Calculated properties

| formula | case | method | remark | E_seg at the most stable segregation site, relative to a substitutional site in bulk MoSi2 (negative if bound) [eV] |
|---|---|---|---|---|
| substitutional Si on Mo sites at the MoSi2(110)/TiN(111) interface (tetragonal MoSi2, Ti-terminated TiN) | 0.71 nm² per antisite atom, 4:9 surface unit cells, rotation angle 0.1°, misfit strains of 0.9% and 0.6% taken up by TiN | RPBE | not checked against measurements; an idealized interface, with no sites tried inside the TiN | -3.41 |